Calculated properties

the aqueous cleavage of the Si-Cl bond of Si(OSiH3)(OH)2-Cl (a cluster model of SiO2 with leftover Cl) by F⁻, 3 further explicit waters, etchant at 1 mol/L, associative path; PBE0-D3(BJ)/SMD//B3LYP-D4 (remark: this method missed its lab check); ΔG of the reactant complex vs. separated reactants (25 °C): 2.0 kJ mol⁻¹; Gibbs energy of activation Δ‡G for TS1 measured from the isolated reactants (formation of the Si-F bond, 25 °C): 30.6 kJ mol⁻¹; Gibbs free energy of the intermediate (adduct) relative to the separated reactants at 25 °C: -1.8 kJ mol⁻¹; ΔG‡(TS2) with respect to the separated reactants for Si–Cl bond scission at 25 °C: -0.4 kJ mol⁻¹; relative free energy of the product complex (PC) at 25 °C, with the sum of the isolated reactants set to zero: -67.3 kJ mol⁻¹
amorphous In-Zn oxide (In:Zn = 1:3), O atom (bonded to 2 In and 2 Zn; 3.69 Å from the defect) at interstitial H (charge -1; as a hydroxyl; nearest metals Zn at 2.6 Å, In at 2.7 Å, In at 2.8 Å, Zn at 2.9 Å and Zn at 2.9 Å); LAK on r²SCAN geometries (remark: such values missed their lab check; a learned potential made the glass; it may ionize in a larger cell; metals trap two of the electrons, and in HSE06 such forms are almost never as stable as charge +1); ¹⁷O quadrupole coupling constant (C_Q): -2.15 MHz
Au(111) with 0.9 Cl per nm² on its terrace, etch step *AuCl + *Cl → AuCl2(g) (the Au is an adatom, and takes Cl from the terrace), 1.16 nm² cell; RPBE//r²SCAN+rVV10 (remark: not checked against measurements); reaction energy with the adsorbed products as the final state: -0.74 eV
wurtzite Ga<sub>0.75</sub>Sc<sub>0.25</sub>N alloyed with Gd at 8.33% of the cation sites, zero external stress, random alloy modelled by one Ga<sub>32</sub>Sc<sub>12</sub>Gd<sub>4</sub>N<sub>48</sub> SQS; PBEsol (remark: the same calculation in r2SCAN+rVV10 missed its lab check); high-frequency relative permittivity ε<sub>∞</sub> perpendicular to c: 6.41; high-frequency relative permittivity ε<sub>∞</sub> along c: 6.58
β-Si3N4 (P63/m), Ge on N's site, charge +1, on the N site with 3 Si at 1.73 Å; r2SCAN (remark: such values missed their lab check; the frozen core may make Si's shifts 10 to 20% too large); initial-state E<sub>B</sub>(defective) − E<sub>B</sub>(pristine) for Si 2p, averaged over 3 atoms 2.2 Å from the defect center: 0.01 eV; initial-state E<sub>B</sub>(defective) − E<sub>B</sub>(pristine) for Si 2p, averaged over 3 atoms 3.1 Å from the defect center: 0.93 eV; initial-state E<sub>B</sub>(defective) − E<sub>B</sub>(pristine) for Si 2p, averaged over 3 atoms 3.7 Å from the defect center: 0.64 eV
amorphous InGaZnO<sub>4</sub> quenched at 270 K/ps, O atom (bonded to 1 In and 2 Ga; 3.21 Å from the defect) at an O vacancy (charge +2; the missing O was bonded to 1 In, 1 Ga and 2 Zn; nearest metals In at 2.4 Å, Zn at 2.4 Å, Ga at 2.6 Å, Zn at 3.0 Å and Zn at 3.2 Å); HSE06 on r²SCAN geometries (remark: such values missed their lab check; a learned potential made the glass); ¹⁷O quadrupole coupling constant (C_Q): 5.45 MHz
amorphous HfO<sub>2</sub> with 6.7×10¹⁴ OH/cm², reaction butanal → C4H7O* + H* (as an enolate), 10 Pa gas pressure, 1.19 nm² cell; transition-state theory on rev-vdW-DF2//r²SCAN+rVV10 (remark: this method missed its lab check on sticking probabilities; a by-product's leaving isn't counted; one patch of a glass that a learned potential made; the product can fall back, so it assumes a further step that takes 1 s); log10 of the net rate per site in s⁻¹ at 150 °C, for this reaction in the absence of competing ones: -5.0; log10 of the net rate per site in s⁻¹ at 250 °C, for this reaction in the absence of competing ones: -6.7; log10 of the net rate per site in s⁻¹ at 350 °C, for this reaction in the absence of competing ones: -7.8; log10 of the net rate per site in s⁻¹ at 450 °C, for this reaction in the absence of competing ones: -8.6
S substituting for Al at the Σ5 (310)[001] symmetric tilt grain boundary in CsCl-type IrAl, substituting on the most compressed Al site, one solute atom per 0.85 nm²; r2SCAN (remark: not checked against measurements); E<sub>seg</sub> relative to a substitutional site in bulk IrAl (negative if bound): -0.98 eV
gas-phase reaction Al(N(CH3)2)2I → AlH(N(CH3)2)I + CH3NCH2; rev-vdW-DF2//PBE0-D3(BJ) (remark: the same calculation in ωB97M-V missed its lab check on main-group barriers; the saddle lies below the separated products); activation enthalpy at 298 K (one step): 150.8 kJ mol⁻¹
amorphous In-Ga-Zn oxide (In:Ga:Zn = 10:1:1), O atom (neighbours In at 2.08 Å (which has 5 O), In at 2.17 Å (5 O), In at 2.31 Å (6 O), In at 2.42 Å (6 O); 2.47 Å from the defect) at an O vacancy (charge +2; the missing O was bonded to 4 In; nearest metals In at 2.3 Å, In at 2.4 Å, In at 2.4 Å, In at 2.8 Å and In at 3.4 Å); r²SCAN with half a core hole (remark: such values missed their lab check; a learned potential made the glass); ΔE<sub>onset</sub> (O K-edge XAS, relative to the same atom without the defect): -1.08 eV; O K-edge absorption centroid shift relative to the same atom without the defect: 0.26 eV
layered hexagonal Al<sub>0.75</sub>Sc<sub>0.25</sub>N co-doped with 2.08 cat% Zn and 2.08 cat% Si, held flat, zero external stress, random alloy modelled by one Al<sub>34</sub>Sc<sub>12</sub>SiZnN<sub>48</sub> SQS; r2SCAN (remark: not checked against measurements); ΔE relative to wurtzite: 133.2 meV per formula unit
a-SiO<sub>2</sub> surface at a coverage of 4.1 OH/nm², band of the Si-O stretch of OH bonded to Si (mixed with the motion of the slab's own bonds; symmetric Si-O stretch of OH bonded to Si; 4 modes per cell) at the reacting site before the step O-H* + HfCl4 → O-HfCl3* + HCl, 1.5 nm² surface cell; rev-vdW-DF2 (remark: such values missed their lab check in r2SCAN+rVV10; one small patch, and a learned potential made the glass); intensity-weighted band centre (harmonic): 929 cm^-1